First-principles data

Sr₄PbO₅ [I4], temperature: 300 by Boltzmann equation in PET-MAD, on a structure that the potential relaxed and DFT didn't -> share of the lattice thermal conductivity that is tunnelling between modes at 300 K by the Boltzmann equation in a learned potential 24.83 %, share of the heat-carrying phonons' scattering that is by four-phonon collisions at 300 K by the Boltzmann equation in a learned potential 15.5 %, free path beyond which half of the heat is carried at 300 K by the Boltzmann equation in a learned potential 6.0 nm, lattice thermal conductivity along a at 300 K by the Boltzmann equation in a learned potential 1.86 W/(m K), lattice thermal conductivity along b at 300 K by the Boltzmann equation in a learned potential 1.86 W/(m K), lattice thermal conductivity along c at 300 K by the Boltzmann equation in a learned potential 2.01 W/(m K)
ordered Sb₂Se₂.₅S₀.₅ [P2₁] by r2SCAN+rVV10 -> shear modulus 14 GPa, Young's modulus 34 GPa
ordered SnAs₁.₅P₀.₅ [Imm2], temperature: 900, bands: hse06, carriers: holes, doping: 19 by perturbation theory (r2SCAN) -> electronic permittivity, as AMSET was given it 14.8
zirconium(IV) molybdate [C2/m] by r2SCAN+rVV10 (remark: relaxed again to a c axis 8% shorter than its try's) -> static dielectric constant 17.1
La₃Ni₃Si₇ (011) [Amm2], nonmagnetic calculation by r²SCAN -> surface energy 1.37 J/m²
AlB2-type DyGa₂, element: Ga by r2SCAN, harmonic -> lowest optical phonon at Γ (negative if imaginary) by r2SCAN 40 cm⁻¹, highest phonon at Γ without the LO shift by r2SCAN 277 cm⁻¹, lowest phonon among the waves that double the cell (negative if imaginary) by r2SCAN 48 cm⁻¹, most imaginary phonon (negative, or 0 if there is none) by r2SCAN 0 cm⁻¹, top of the phonon spectrum by r2SCAN 282 cm⁻¹, mean phonon frequency by r2SCAN 138 cm⁻¹
Na6LaSb3 [R-3m] by AMSET without the carriers' screening of phonons (r2SCAN's bands fitted to HSE06's, with spin-orbit coupling) -> mobility of electrons at 900 K by AMSET 6 cm²/(V s), peak power factor with electrons at 900 K by AMSET 8.1 μW/(cm K²), Seebeck coefficient with 10¹⁹ electrons per cm³ at 900 K by AMSET -287 μV/K, peak figure of merit with electrons at 900 K for an assumed lattice 0.56, mobility of electrons at 900 K by AMSET along the second-best axis 9 cm²/(V s), rate at which polar phonons scatter electrons in the pure crystal at 900 K 391.2 per ps
HoSc2Mn9 [R-3m] by r²SCAN -> bulk modulus 59 GPa
triclinic CuWO4 [P-1] by r2SCAN+U -> theoretical band gap 2.13 eV [observed: band gap = 2.25 eV]
cobalt arsenide sulfide [Pmn2₁] by r²SCAN -> bulk modulus 141 GPa
Ti₂NbRe [Fm3̄m] by r²SCAN -> formation energy -0.13 eV per atom
Mn₂AsF [I2₁2₁2₁] by r²SCAN -> formation energy -1.18 eV per atom
TiPdGe [F4̄3m], temperature: 300 by Boltzmann equation in PET-MAD, on a structure that the potential relaxed and DFT didn't -> mean lattice thermal conductivity at 300 K by the Boltzmann equation in a learned potential 21.70 W/(m K), lattice thermal conductivity in its best direction at 300 K by the Boltzmann equation in a learned potential 21.70 W/(m K), lattice thermal conductivity in its worst direction at 300 K by the Boltzmann equation in a learned potential 21.70 W/(m K), ratio of the best direction's lattice thermal conductivity to the worst's at 300 K by the Boltzmann equation in a learned potential 1.00, mean lattice thermal conductivity with one isotope of each element at 300 K by the Boltzmann equation in a learned potential 22.99 W/(m K), mean width of the phonons, as a share of their frequency, at 300 K by the Boltzmann equation in a learned potential 0.40 %
Ba₂Sr₂Al₂TaNbO₁₂ [Pmmm] by r2SCAN with the gap of HSE06, with independent particles -> film's extinction coefficient k at 193 nm 1.11, film's refractive index n at 193 nm 2.33
CaNbO2N [Pmc21] by r²SCAN -> formation energy -2.54 eV per atom
rock-salt ScBi [Fm-3m] by r²SCAN -> net magnetic moment 0.00 μB per atom
AgCu3O2 [I4132], temperature: 300 by r2SCAN+U -> lattice thermal conductivity along c at 300 K by the Boltzmann equation in r2SCAN+U 1.54 W/(m K)
SiTeS [P2₁/c] by r2SCAN+rVV10 -> bulk modulus 14 GPa
SrZrN₂ [R3̄m] by r²SCAN -> bulk modulus 162 GPa
Ni5Be4Si4 [P-43m] by r²SCAN -> shear modulus 59 GPa, Young's modulus 159 GPa
C₃H₅NS₂ [P1̄] by r2SCAN+rVV10 -> density 1.67 g/cm³, energy above competing phases 146 meV/atom, cohesive energy 4.24 eV/atom
Rb₂KBa₂W₂O₈(AsO₄) [P1̄] by r2SCAN0 -> theoretical band gap 6.58 eV
AgAu₂NbTe₄ [P4̄2m], temperature: 900, bands: hse06, carriers: electrons, doping: 19 by phonons at Γ and the response to a field (r2SCAN+rVV10) -> static permittivity, as AMSET was given it 9.8, polar phonon's effective energy 12 meV
FeCu₃Al₆ [P3̄m1] by r²SCAN -> bulk modulus 120 GPa